Calculated properties

r²SCAN+U+rVV10 predicts that Cs4KMn3Br12 in Im-3m has an EFG Vzz (Cs) of 1.45 ×10²¹ V/m², a (Vxx − Vyy)/Vzz at the Cs site of 0.00, a magnitude of the Cs quadrupole coupling constant of 0.120 MHz, a highest pure quadrupole resonance frequency of cesium of 0.026 MHz, an EFG Vzz (K) of 0.00 ×10²¹ V/m² and an EFG Vzz (Mn) of -4.84 ×10²¹ V/m².
r²SCAN+U predicts that monoclinic Sr8Fe2Ru2O13 in C2/m has an EFG Vzz (Fe) of 5.35 ×10²¹ V/m², a (Vxx − Vyy)/Vzz at the Fe site of 0.29, an EFG Vzz (Ru) of 8.83 ×10²¹ V/m², a (Vxx − Vyy)/Vzz at the Ru site of 0.66, a magnitude of the Ru quadrupole coupling constant of 98.2 MHz and a highest pure quadrupole resonance frequency of ruthenium of 27.5 MHz.